DFT results

r2SCAN gives tetragonal Ti2Cr (I4/mmm, #139) (+3% (001) biaxial strain, out-of-plane dimension fixed) an average nearest-neighbour interatomic distance of 2.635 Å, a d_min(Cr–first shell) of 2.635 Å and a distance from chromium to the furthest atom in its first coordination sphere of 2.635 Å.

PBEsol predicts that cubic Cu3NbS4 (P-43m, #215) (lattice parameters set to Cu3VS4 values) has an average nearest-neighbour interatomic distance of 2.308 Å and an average nearest-neighbor distance at the 4-coordinate Nb site of 2.308 Å.

HSE06+D3 gives triclinic C6H8B2O4 (P-1, #2) (+2.4% (010) biaxial strain, out-of-plane dimension fixed) an average nearest-neighbour interatomic distance of 1.101 Å, a d_min(B–first shell) of 1.368 Å and a distance from boron to the furthest atom in its first coordination sphere of 1.570 Å.

r2SCAN gives Ga5N2PAs2 (R3m) (-2.4% biaxial strain in the (0001) plane, other dimensions held) an average nearest-neighbour interatomic distance of 2.138 Å, a d_min(P–first shell) of 2.263 Å and a distance from phosphorus to the furthest atom in its first coordination sphere of 2.292 Å.

r2SCAN gives tetragonal Lu2WMo (P4mm, #99) (-3% (100) biaxial strain, out-of-plane dimension fixed) an average nearest-neighbour interatomic distance of 2.806 Å, a d_min(Lu–first shell) of 2.937 Å and a distance from lutetium to the furthest atom in its first coordination sphere of 3.513 Å.

HSE06 predicts that alpha-cristobalite SiO2 ([001], [110] shear strain component = +4.5%) has an average nearest-neighbour interatomic distance of 1.607 Å, a d_min(Si–first shell) of 1.603 Å and a distance from silicon to the furthest atom in its first coordination sphere of 1.617 Å.

r2SCAN gives orthorhombic Ir3RuO8 (Immm, #71) (ε = +3% along [100], all other strain components zero) an average nearest-neighbour interatomic distance of 1.966 Å, a d_min(Ru–first shell) of 1.961 Å and a distance from ruthenium to the furthest atom in its first coordination sphere of 2.018 Å.

r2SCAN gives cubic NbAlF3 (Pm-3m, #221) (lattice parameters set to NbGaF3 values) an average nearest-neighbour interatomic distance of 2.295 Å and an average nearest-neighbor distance at the 12-coordinate Al site of 2.997 Å.

r2SCAN gives monoclinic Cd5BeS3Te3 (Cm, #8) (-3.6% (001) biaxial strain, out-of-plane dimension fixed) an average nearest-neighbour interatomic distance of 2.436 Å, a d_min(S–first shell) of 2.066 Å and a distance from sulfur to the furthest atom in its first coordination sphere of 2.528 Å.

r2SCAN predicts that monoclinic Cu2MgSnS3Se (Cc, #9) (lattice parameters set to Cu2CdSnS3Se values) has an average nearest-neighbour interatomic distance of 2.357 Å and an average nearest-neighbor distance at the 4-coordinate Mg site of 2.514 Å.

PBEsol gives cubic Rb2MgZnF6 (Fm-3m, #225) (lattice parameters set to Rb2MgCdF6 values) an average nearest-neighbour interatomic distance of 2.281 Å and an average nearest-neighbor distance at the 6-coordinate Zn site of 2.127 Å.

PBEsol gives Ruddlesden-Popper Sr2TiO4 (I4/mmm) (+1.5% biaxial strain in the (001) plane, other dimensions held) an average nearest-neighbour interatomic distance of 2.116 Å, a d_min(Ti–first shell) of 1.967 Å and a distance from titanium to the furthest atom in its first coordination sphere of 1.977 Å.